First-principles data

| Crystal | System | Method | Remark | max. bond angle H-Sn-Si [degrees] |
|---|---|---|---|---|
| gaseous SnH3(SiH3)⁻ | doublet, anion of: trihydrido(silyl)tin | ωB97X-D3(BJ) | the ion is at best metastable | 153 |